## PdZn5 (Amm2), (110) surface, 3.5 Å film
PET-OMat-S (machine-learned potential) results
surface energy: 0.8 J/m²

## NiPbTh (No. 216), (110) face, t$_{film}$ = 7.0 Å
GGA-PBEsol results
surface energy: 1.4 J/m²

## CoFeMnTi (No. 216), (110) face, t$_{film}$ = 8.1 Å
r²SCAN results
remark: doubtful
surface energy: 2.2 J/m²

## Zr2PtSi2 (Immm), (100) surface, 5.7 Å film
r²SCAN results
surface energy: 2.3 J/m²

## Cr4Ga (I4/m), (110) surface, 9.0 Å film
LDA results
remark: doubtful: it includes the strain energy of another functional's geometry
surface energy: 3.9 J/m²

## neptunium monosulfide (No. 225), (001) face, t$_{film}$ = 8.1 Å
MACE-MPA-0 (machine-learned potential) results
surface energy: 0.8 J/m²

## AgPdZr (No. 107), (110) face, t$_{film}$ = 12.3 Å
r2SCAN+SOC results
remark: doubtful: it includes the strain energy of another functional's geometry
surface energy: 1.5 J/m²

## Al$_5$MnRh$_6$ (No. 65), (010) face, t$_{film}$ = 18.9 Å
LDA results
remark: doubtful: it includes the strain energy of another functional's geometry
surface energy: 2.4 J/m²

## Y2SiSe (R-3m), (11-20) surface, 8.1 Å film
GGA-PBEsol results
surface energy: 1.3 J/m²

## Co$_5$Ni (No. 189), (10-10) face, t$_{film}$ = 7.4 Å
MEAM (force field) results
surface energy: 2.0 J/m²

## Fe3PtNi3 (I4mm), (100) surface, 6.4 Å film
r2SCAN+rVV10 results
remark: doubtful: it includes the strain energy of another functional's geometry
surface energy: 2.6 J/m²

## yttrium nickel borocarbide (No. 139), (100) face, t$_{film}$ = 3.5 Å
r²SCAN results
surface energy: 2.3 J/m²

## SrCo2GeN (Cmcm), (100) surface, 3.9 Å film
r2SCAN+rVV10 results
surface energy: 1.6 J/m²

## BaGeNi$_2$ (No. 166), (11-20) face, t$_{film}$ = 8.2 Å
r2SCAN+rVV10 results
surface energy: 1.2 J/m²

## ordered InAs$_{0.4}$Sb$_{0.6}$ (No. 44), (010) face, t$_{film}$ = 11.2 Å
r²SCAN results
surface energy: 0.4 J/m²

## 9R copper, (0001) face, t$_{film}$ = 12.4 Å
r²SCAN results
surface energy: 1.6 J/m²
lab value: Cu (Fm-3m): mean surface energy 1.67 J/m² (near melting point)